First-principles data

GGA-PBEsol gives in-plane diffusion of Nb in the Σ3 (111)/[1-10] symmetric tilt GB of BCC Mo (remark: the same calculation in r2SCAN missed its lab check) a segregation energy from its most stable site in bulk Mo (negative if bound) of -0.02 eV.